Simulation summary

We ran PBEsol on r²SCAN geometries on interstitial Ru in amorphous ZrB<sub>2</sub> (relaxation started from the biggest holes in the network, averaged over sites) (remark: not checked against measurements; a learned potential made the glass) and found that its formation energy with μ_Ru = E(bulk Ru) is -0.33 eV.
We ran r²SCAN on r²SCAN+rVV10 geometries on one Kr atom in low-density amorphous SiO<sub>2</sub> (most stable site in a single supercell, center 3.35 Å from the nearest unperturbed host atom, shortest guest–host distance d(Kr–O) = 3.38 Å) (remark: not checked against measurements; the glass is a bond-switching model) and found that its solution energy E<sub>sol</sub> (gas-phase reference, negative = bound) is -0.08 eV.
We ran PBEsol on rescaled r²SCAN geometries on interstitial H (H<sub>i</sub>) in zirconium disilicide in Cmcm (energetically most favorable site, gaseous H<sub>2</sub> as the H reservoir) (remark: not checked against measurements) and found that its solution energy without ZPE correction is 0.86 eV and its impurity solution energy after r2SCAN zero-point correction is 0.92 eV.
When interstitial O in Al3Sc in Pm-3m (most stable site, O next to 3 Al and 1 Sc, O taken from O2 gas) is calculated with RPBE on rescaled r²SCAN geometries (remark: not checked against measurements), the solution energy without ZPE correction is -2.50 eV and the impurity solution energy after r2SCAN zero-point correction is -2.46 eV.